{"formula": "Al₃Cu₂NiZr₃", "sg": "P-62m", "case": "(10-10)-oriented surface, 5.6 Å slab", "xc": "DFT-HSE06", "computed band gap [eV]": 0.00}
{"formula": "SbPS₄", "sg": "C222₁", "case": "(110)-oriented surface, 5.4 Å slab", "xc": "HISS+SOC", "computed band gap [eV]": 3.61}